Simulation summary

Formula  Space group  Case  Theory  Remark  Result
unpassivated germanium (100) in the p(2×2) tilted-dimer structure  -  Cl atom (in Cl3Hf; bonded to Hf; Cl-Hf 2.30 Å) of the adsorbed product of the step HfCl4 → HfCl3* + Cl*, surface coverage 0.78 nm⁻²  r2SCAN on r2SCAN+rVV10 geometries  the product may have lower forms; less sure, as electrons probably drifted into a level that the hole pulls down  q_Bader(Cl) with the core hole (hole charge included) 0.07 e; increase in the adsorbate's Bader electron population with the core hole (an overestimate of the charge transfer) 0.32
uncovered (111) face of copper  -  Cl atom (bonded to B, and to Cu of the surface; one of 3 alike) of intact adsorbed BCl3, surface coverage 1.14 nm⁻²  r2SCAN on r2SCAN+rVV10 geometries  -  ground-state Bader charge of Cl -0.66 e; q_Bader(Cl) with the core hole (hole charge included) -0.06 e; increase in the adsorbate's Bader electron population with the core hole (an overestimate of the charge transfer) 0.59
uncovered (0001) face of ruthenium  -  Cl atom (in Cl4Ta; bonded to Ta, and to Ru of the surface; one of 3 alike) of the adsorbed product of the step TaCl5 → TaCl4* + Cl*, surface coverage 0.99 nm⁻²  r2SCAN on r2SCAN+rVV10 geometries  the product may have lower forms  ground-state Bader charge of Cl -0.55 e; q_Bader(Cl) with the core hole (hole charge included) -0.03 e; increase in the adsorbate's Bader electron population with the core hole (an overestimate of the charge transfer) 0.68; range (max − min) of Cl 2p3/2 shifts over like atoms in the initial-state approximation 0.13 eV
(101) face of alpha-cristobalite SiO2 carrying 4.9 hydroxyls per square nanometre as single silanols  -  Cl atom (in Cl2HHfSe; bonded to Hf; one of 2 alike) of the adsorbed product of the step O-HfCl3* + H2Se → O-HfCl2(SeH)* + HCl (earlier: HfCl4 binds at O-H and loses Cl as HCl), surface coverage 0.61 nm⁻²  r2SCAN on r2SCAN+rVV10 geometries  the product may have lower forms  ground-state Bader charge of Cl -0.59 e; q_Bader(Cl) with the core hole (hole charge included) 0.11 e; increase in the adsorbate's Bader electron population with the core hole (an overestimate of the charge transfer) 0.15; range (max − min) of Cl 2p3/2 shifts over like atoms in the initial-state approximation 0.28 eV
Mo(110)-(2×1)-O (θ = 1/2, 3-fold hollow sites)  -  Cl atom (in Cl3Ti; bonded to Ti, and to 2 Mo of the surface) of the adsorbed product of the step TiCl4 → TiCl3* + Cl*, surface coverage 0.89 nm⁻²  r2SCAN on r2SCAN+rVV10 geometries  the product may have lower forms  ground-state Bader charge of Cl -0.60 e; q_Bader(Cl) with the core hole (hole charge included) -0.04 e; increase in the adsorbate's Bader electron population with the core hole (an overestimate of the charge transfer) 0.61
bare Al(111)  -  Cl atom (in Cl2MoO2; bonded to Mo) of reacted MoO2Cl2 (split into ClMo (on Al), 2 × O (on Al) and Cl (on Al)), coverage 0.91 per nm²  r2SCAN on r2SCAN+rVV10 geometries  other products may be lower  ground-state Bader charge of Cl -0.56 e; q_Bader(Cl) with the core hole (hole charge included) -0.01 e; increase in the adsorbate's Bader electron population with the core hole (an overestimate of the charge transfer) 0.73
alpha-Al2O3  -  nearest-neighbor Cl_O–Ge_Al pair, charge 0, atom: Cl with 3 Al at 2.13 to 2.24 Å, 1 Ge at 2.46 Å and 5 O at 2.70 to 2.74 Å, part of the defect  r2SCAN  -  ground-state Bader charge of Cl -0.88 e
pristine surface of amorphous InGaZnO4  -  Cl atom (bonded to Ti, and to Zn of the surface) of intact adsorbed TiCl4, surface coverage 0.86 nm⁻²  r2SCAN on r2SCAN+rVV10 geometries  one small patch, and a learned potential made the glass  ground-state Bader charge of Cl -0.60 e; q_Bader(Cl) with the core hole (hole charge included) 0.05 e; increase in the adsorbate's Bader electron population with the core hole (an overestimate of the charge transfer) 0.28
unpassivated silicon (100) in the p(2×2) tilted-dimer structure  -  Cl atom (in Cl2Sn; bonded to Sn, and to Si of the surface; one of 2 alike) of reacted SnCl4 (split into Cl2Sn (on Si) and 2 × Cl (on Si)), surface coverage 0.85 nm⁻²  r2SCAN on r2SCAN+rVV10 geometries  other products may be lower  ground-state Bader charge of Cl -0.71 e; q_Bader(Cl) with the core hole (hole charge included) -0.06 e; increase in the adsorbate's Bader electron population with the core hole (an overestimate of the charge transfer) 0.28; range (max − min) of Cl 2p3/2 shifts over like atoms in the initial-state approximation 0.25 eV
cubic Al2Au  Fm-3m  Cl_i migration, highest-lying saddle configuration for diffusion in 3D, chlorine neighboured by 3 Al and 2 Au, host aluminum dislodged from lattice sites  r2SCAN  -  Bader charge on Cl -0.94 e; Cl Bader volume 19.9 Å3
a-HfO2 functionalized with OH at 6.7 groups/nm²  -  Cl atom (in Cl5Si2; bonded to Si; one of 5 alike) of reacted Si2Cl6 (split into Cl5Si2 (on O) and Cl (with no bond to the surface)), surface coverage 0.84 nm⁻²  r2SCAN on r2SCAN+rVV10 geometries  one small patch, and a learned potential made the glass; other products may be lower  ground-state Bader charge of Cl -0.73 e; q_Bader(Cl) with the core hole (hole charge included) 0.03 e; increase in the adsorbate's Bader electron population with the core hole (an overestimate of the charge transfer) 0.10; range (max − min) of Cl 2p3/2 shifts over like atoms in the initial-state approximation 0.60 eV
uncovered (0001) face of cobalt  -  Cl atom (in Cl3Mo; bonded to Mo) of the adsorbed product of the step MoCl4* → MoCl3* + Cl* (earlier: MoCl5 dissociates at its bond to Cl), surface coverage 1.19 nm⁻²  r2SCAN on r2SCAN+rVV10 geometries  the product may have lower forms  ground-state Bader charge of Cl -0.53 e; q_Bader(Cl) with the core hole (hole charge included) -0.02 e; increase in the adsorbate's Bader electron population with the core hole (an overestimate of the charge transfer) 0.78
Ir(111)-(2×2)-O (θ = 1/4, fcc sites)  -  Cl atom (in Cl3Si; bonded to Si, and to Ir of the surface) of reacted SiCl4 (split into Cl3Si (on Ir and O) and Cl (on Ir)), surface coverage 0.98 nm⁻²  r2SCAN on r2SCAN+rVV10 geometries  other products may be lower  ground-state Bader charge of Cl -0.63 e; q_Bader(Cl) with the core hole (hole charge included) -0.06 e; increase in the adsorbate's Bader electron population with the core hole (an overestimate of the charge transfer) 0.47
hydroxylated hexagonal La2O3(0001), with 10.0 OH per nm²  -  Cl atom (in Cl3Hf; bonded to Hf) of the adsorbed product of the step O-H* + HfCl4 → O-HfCl3* + HCl, coverage 0.83 per nm²  r2SCAN on r2SCAN+rVV10 geometries  one of several forms of this termination; the surface is metastable, as it has a lower form; the product may have lower forms  ground-state Bader charge of Cl -0.72 e
uncovered (111) face of platinum  -  Cl atom (in ClMoO2; bonded to Mo) of the adsorbed product of the step MoO2Cl2 → MoO2Cl* + Cl*, surface coverage 0.94 nm⁻²  r2SCAN on r2SCAN+rVV10 geometries  the program warned about the relaxation's electronic state; the product may have lower forms  ground-state Bader charge of Cl -0.48 e; q_Bader(Cl) with the core hole (hole charge included) 0.06 e; increase in the adsorbate's Bader electron population with the core hole (an overestimate of the charge transfer) 0.67
(0001)-oriented β-Si3N4 with surface concentrations of 6.0 × 10¹⁴ NH2/cm² and 6.0 × 10¹⁴ NH/cm²  -  Cl atom (in Cl2H2NSi; bonded to Si; one of 2 alike) of the adsorbed product of the step N-SiCl3* + NH3 → N-SiCl2(NH2)* + HCl (earlier: SiCl4 binds at N-H and loses Cl as HCl), surface coverage 0.67 nm⁻²  r2SCAN on r2SCAN+rVV10 geometries  the product may have lower forms  ground-state Bader charge of Cl -0.78 e; q_Bader(Cl) with the core hole (hole charge included) 0.01 e; increase in the adsorbate's Bader electron population with the core hole (an overestimate of the charge transfer) 0.12; range (max − min) of Cl 2p3/2 shifts over like atoms in the initial-state approximation 0.08 eV
amorphous SiO2 sandwiched between Mo(110) electrodes with 1.8 additional O atoms/nm²  -  added Cl atom (bonded to 3 Mo at 2.44 to 2.62 Å; 2.0 Å into the amorphous SiO2 from the electrode's outer plane) at Cl on O's site (2.0 Å into the amorphous SiO2 from the electrode's outer plane) in a stack  r2SCAN  one small model of the interface; the stack has a lower, rebuilt form; includes a wider rearrangement of the stack; atoms move off their sites  ground-state Bader charge of Cl -0.60 e; core-hole-induced increase in on-site electron occupation for bands within about 1 eV of EF -0.01
adsorbate-free wurtzite-type ZnO(10-10)  -  Cl atom (bonded to 2 Zn of the surface) of the adsorbed product of the step MoO2Cl* → MoO2* + Cl* (earlier: MoO2Cl2 dissociates at its bond to Cl), surface coverage 0.75 nm⁻²  r2SCAN on r2SCAN+rVV10 geometries  the product may have lower forms  ground-state Bader charge of Cl -0.58 e; q_Bader(Cl) with the core hole (hole charge included) 0.08 e; increase in the adsorbate's Bader electron population with the core hole (an overestimate of the charge transfer) 0.33
uncovered (110) face of tungsten  -  Cl atom (bonded to 3 W of the surface) of reacted HfCp2Cl2 (split into C10H9ClHf (on W), H (on W) and Cl (on W)), surface coverage 0.88 nm⁻²  r2SCAN on r2SCAN+rVV10 geometries  other products may be lower  ground-state Bader charge of Cl -0.66 e; q_Bader(Cl) with the core hole (hole charge included) -0.14 e; increase in the adsorbate's Bader electron population with the core hole (an overestimate of the charge transfer) 0.55